HSE06 hybrid DFT run on cubic diamond (carbon), substitutional Hg (Hg_C), charge 0, spin 1, about C2v symmetry, nucleus: C with 4 C at 1.52 to 1.55 Å, 2.28 Å from the atom with the most spin, mean of 6 alike finished: ¹³C hyperfine tensor eigenvalue with the smallest absolute value = 14.0 MHz, middle principal component of the carbon-13 HFC tensor (ordered by magnitude) = 14.1 MHz, principal ¹³C hyperfine coupling constant of largest magnitude = 20.8 MHz, core spin-polarisation contribution to the ¹³C Fermi contact term = -1.98 MHz
HSE06 hybrid DFT run on c-boron nitride, C–O defect pair (C_B–O_N), charge +1, spin 1/2, about C3v symmetry, nucleus: C with 3 N at 1.44 Å, part of the defect and with the most spin finished: ¹³C hyperfine tensor eigenvalue with the smallest absolute value = 121 MHz, middle principal component of the carbon-13 HFC tensor (ordered by magnitude) = 121 MHz, principal ¹³C hyperfine coupling constant of largest magnitude = 380 MHz, core spin-polarisation contribution to the ¹³C Fermi contact term = -104 MHz
HSE06 hybrid DFT run on 4H-silicon carbide, B–Mg defect pair (B_Si–Mg_Si), 4H polytype, charge 0, spin 3/2, on the quasi-cubic site of Si and the quasi-cubic site of Si, about C1 symmetry, nucleus: C with 1 B at 1.67 Å, 2 Si at 1.88 to 1.89 Å and 1 Mg at 2.12 Å, with the most spin (remark: the ground state is unsure) finished: ¹³C hyperfine tensor eigenvalue with the smallest absolute value = 1.96 MHz, middle principal component of the carbon-13 HFC tensor (ordered by magnitude) = 2.94 MHz, principal ¹³C hyperfine coupling constant of largest magnitude = 53.0 MHz, core spin-polarisation contribution to the ¹³C Fermi contact term = -20.6 MHz
HSE06 hybrid DFT run on hafnia (HfO2) (space group No. 29), C–Ta defect pair (C_O–Ta_Hf), charge 0, spin 1/2, on the O site with 3 Hf at a mean 2.10 Å, about C1 symmetry, nucleus: C with 1 Ta at 1.96 Å and 2 Hf at 2.23 to 2.24 Å, part of the defect and with the most spin (remark: this charge is never the stable one; the electron may be partly the host's own) finished: ¹³C hyperfine tensor eigenvalue with the smallest absolute value = -20.1 MHz, middle principal component of the carbon-13 HFC tensor (ordered by magnitude) = -20.7 MHz, principal ¹³C hyperfine coupling constant of largest magnitude = 141 MHz, core spin-polarisation contribution to the ¹³C Fermi contact term = -62.8 MHz
HSE06 hybrid DFT run on monoclinic ZrO2 (space group P21/c), Al on Zr's site next to C on O's site, charge 0, spin 1/2, on the O site with 3 Zr at a mean 2.09 Å, about C1 symmetry, nucleus: C with 1 O at 1.45 Å, 1 Al at 1.95 Å and 2 Zr at 2.22 to 2.78 Å, part of the defect and with the most spin (remark: this charge is never the stable one) finished: ¹³C hyperfine tensor eigenvalue with the smallest absolute value = 14.2 MHz, middle principal component of the carbon-13 HFC tensor (ordered by magnitude) = 22.2 MHz, principal ¹³C hyperfine coupling constant of largest magnitude = 215 MHz, core spin-polarisation contribution to the ¹³C Fermi contact term = -75.9 MHz
HSE06 hybrid DFT run on c-indium(III) oxide, C–H defect pair (C_O–H_i), charge 0, spin 1/2, about C1 symmetry, nucleus: C with 1 H at 1.10 Å and 4 In at 2.16 to 2.48 Å, part of the defect and with the most spin (remark: this charge is never the stable one) finished: ¹³C hyperfine tensor eigenvalue with the smallest absolute value = -0.03 MHz, middle principal component of the carbon-13 HFC tensor (ordered by magnitude) = -2.70 MHz, principal ¹³C hyperfine coupling constant of largest magnitude = 178 MHz, core spin-polarisation contribution to the ¹³C Fermi contact term = -68.9 MHz